{"compound": "gaseous TiCl(NH2)2", "system": "name: diamidochlorotitanium", "method": "binary-encounter-Bethe (BEB) theory on Hartree-Fock orbitals with an ωB97M-V threshold", "remark": "not checked against measurements", "total ionization cross section at an incident electron energy of 8 eV [Å²]": 0.0262, "total ionization cross section at an incident electron energy of 10 eV [Å²]": 0.160, "total ionization cross section at an incident electron energy of 12 eV [Å²]": 0.468}